With PBEsol (partly with r²SCAN force constants) + T-matrix and Boltzmann transport, we obtain for a Zr-for-Zn substitution in ZnInGaO4 (space group R3m, rhombohedral) (ordered structure, charge state +2, phonon-carrier scattering neglected, defect concentration 1×10²⁰ cm⁻³, directionally averaged) (remark: the same calculation in r2SCAN missed its lab check on dopants that give free carriers; the defect's scattering is probably a little low; the real, disordered material conducts heat much less well; probably a little high, from the phonon mesh) a reduction in lattice thermal conductivity at 300 K of 11 % and an increase in inverse thermal conductivity at 300 K of 5.4 m K/kW.
With PBE0-D3(BJ)//ωB97X-D3(BJ), we obtain for gaseous RuCl3 (name: ruthenium trichloride) (remark: not checked against measurements) a vertical IE of 9.58 eV, an adiabatic IP of 9.48 eV, an EA_v of 2.91 eV, an EA (adiabatic) of 3.59 eV and a VDE of the anion of 4.05 eV.
Calculations on the etch step (*N)2(*NH)Si(NH2) + H2O(g) → (*N)2(*NH)Si(OH) + NH3(g) (H2O replacing NH2) on NH2/NH-terminated β-Si3N4(0001) (6.0 and 6.0 nm⁻², respectively) (surface unit cell of 1.50 nm²) with HSE06-D3(BJ)//r²SCAN+rVV10 (remark: r2SCAN+rVV10 missed its lab check on barriers) yield an activation energy E_a, referenced to the adsorbed state of 1.61 eV, a transition state energy with respect to the separated reactants of 1.20 eV and a reverse barrier height referenced to the adsorbed products of 2.12 eV.
With transition-state theory on RPBE with r²SCAN+rVV10's prefactor, we obtain for an Ir monomer at a step with a close-packed edge row on Ir(100) (remark: the same calculation in r2SCAN+rVV10 missed its lab check on barriers; the prefactor is assumed, and may be tenfold off) a step-down rate per path via exchange with a step-edge atom at 25 °C of 2e-07 s⁻¹, a step-down rate per path via exchange with a step-edge atom at 100 °C of 0.0013 s⁻¹, a step-down rate per path via exchange with a step-edge atom at 250 °C of 28 s⁻¹ and a step-down rate per path via exchange with a step-edge atom at 400 °C of 7200 s⁻¹.